Simulation summary

formula & case & functional & result \\
\hline
the gas-phase ligand exchange In(C2H5)2F + Zn(C2H5)2 → In(C2H5)3 + Zn(C2H5)F & - & ωB97X-D3(BJ) & In-C distance (new bond, first product) 2.16 Å; MBO of the newly formed In–C bond in product 1 0.98; q_In (Hirshfeld, product 1) 0.57 e; Zn-F distance (new bond, second product) 1.76 Å; Mayer's bond order for the new zinc-fluorine bond in the second-listed product 0.79; Hirshfeld charge on Zn in the second product 0.56 e \\
the transition state of the gas-phase protolysis In(CH3)3 + CH3C(O)OH → In(CH3C(O)O)(CH3)2 + CH4 & singlet path & ωB97X-D3(BJ) & In···C separation in the bond undergoing cleavage 2.35 Å; Mayer bond order of the breaking In–C bond 0.56; H···O separation in the bond undergoing cleavage 1.20 Å; Mayer bond order of the breaking H–O bond 0.50; distance between the In and O atoms of the bond being made 2.22 Å; forming-bond In-O Mayer BO 0.41 \\
InCp + CH$_3$OH → In(CH$_3$O) + CpH (gas phase) & - & ωB97X-D3(BJ) & d(In-C) for the reacting bond of reactant 1 2.59 Å; Mayer bond order (MBO) of the reactive In–C bond in the first reactant 1.35; Hirshfeld partial charge on the In atom of the first reactant 0.23 e; bond distance d(H–O) (reactant 2, reacting bond) 0.96 Å; H–O Mayer bond order in the second reactant (reacting bond) 0.98 \\